{"formula": "niobium indium carbide MAX phase", "sg": "#194", "xc": "r2SCAN", "Nb-projected ⟨ωph⟩ [1/cm]": 200, "In-projected ⟨ωph⟩ [1/cm]": 120, "C-projected ⟨ωph⟩ [1/cm]": 574}
{"formula": "PrHo3S6", "sg": "#11", "xc": "r2SCAN", "Pr-projected ⟨ωph⟩ [1/cm]": 112, "Ho-projected ⟨ωph⟩ [1/cm]": 106, "S-projected ⟨ωph⟩ [1/cm]": 236}
{"formula": "vysotskite (palladium sulfide)", "xc": "r2SCAN", "Pd-projected ⟨ωph⟩ [1/cm]": 153, "S-projected ⟨ωph⟩ [1/cm]": 315}
{"formula": "BaAl2Se2S2", "sg": "#66", "xc": "r2SCAN+rVV10", "Ba-projected ⟨ωph⟩ [1/cm]": 82, "Al-projected ⟨ωph⟩ [1/cm]": 325, "Se-projected ⟨ωph⟩ [1/cm]": 143, "S-projected ⟨ωph⟩ [1/cm]": 240}